Computed values

Compound	System	Theory	Remark	Forward intrinsic coercive field (maximum-slope estimate from the switching path) [MV/cm]	Backward intrinsic coercive field (maximum-slope estimate from the switching path) [MV/cm]
polar Pca2₁ phase of Hf0.5Zr0.5O2 with 6.25 cat.% Sc and H on 3.12% of anion sites	cell relaxed to zero stress, single Hf15Zr15Sc2O62H2 SQS, all units switched together via the tetragonal structure	r2SCAN	the same calculation in r2SCAN+rVV10 missed its lab check; real films switch at far lower fields	14.3	14.3
polar orthorhombic (Pca21) HfO2 with Be on 3.12% of the cation sites and compensating vacancies on 1.56% of the O sites	(111) film at +2% biaxial strain, one quasi-random Hf31BeO63 cell, uniform polarization reversal with oxygen crossing the cation planes, through Pbcm	PBEsol	the same calculation in r2SCAN+rVV10 missed its lab check; real films switch at far lower fields	19.7	18.4
polar o-HfO2 co-doped on the cation sublattice with Al (6.25%) and Nb (6.25%)	film orientation (001), biaxial strain 0%, one Hf28Al2Nb2O64 SQS, switching path: uniform, via tetragonal	PBEsol	the same calculation in r2SCAN+rVV10 missed its lab check; the tetragonal structure is distorted; real films switch at far lower fields	14.3	15.3
orthorhombic (oIII, Pca2_1) Hf0.5Zr0.5O2 with 3.12% of its oxygen sites left vacant without charge compensation	(111) thin film, in-plane biaxial strain 0%, one Hf16Zr16O62 quasirandom supercell, homogeneous ferroelectric switching along the polar/spacer layer-exchange path	PBEsol	the same calculation in r2SCAN+rVV10 missed its lab check; real films switch at far lower fields	14.9	11.3